Computed values

Within DFT-r2SCAN, Ca2ZnGe [P21/m] is found to have a bulk modulus of 44 GPa. LiYbAs [Pnma] was studied in DFT-r2SCAN, where its bulk modulus equals 47 GPa. Within r²SCAN+rVV10, SrTiSb2 [R-3m] is found to have a bulk modulus of 58 GPa. Within r²SCAN+rVV10, Rb2AgSbS4 [P21/c] is found to have a bulk modulus of 25 GPa. Ni8GaSi2 [C2/m] was studied in DFT-r2SCAN, where its bulk modulus equals 193 GPa. Within DFT-r2SCAN, WRh3Al2 [P4/mmm] is found to have a bulk modulus of 249 GPa. Within DFT-r2SCAN, BaMg2PtSi [I4mm] is found to have a bulk modulus of 60 GPa. Within r²SCAN+U, Sr4Fe3O10 [I4/mmm] is found to have a bulk modulus of 145 GPa. Within DFT-r2SCAN, GdNi2 [Fd-3m] is found to have a bulk modulus of 125 GPa. WPt6In [P4/mmm] was studied in DFT-r2SCAN, where its bulk modulus equals 245 GPa. Within DFT-r2SCAN, Sc4PdGe3 [Pmm2] is found to have a bulk modulus of 99 GPa. Within DFT-r2SCAN, MgAg6Al6 [P6/mmm] is found to have a bulk modulus of 88 GPa. Within r²SCAN+rVV10, CsS3 [P-1] is found to have a bulk modulus of 16 GPa. YPd2Ge2 [I4/mmm] was studied in DFT-r2SCAN, where its bulk modulus equals 124 GPa. NiSbO2 [C2221] was studied in r²SCAN+U, where its bulk modulus equals 74 GPa. Within DFT-r2SCAN, yttrium monoxide [R-3m] is found to have a bulk modulus of 113 GPa.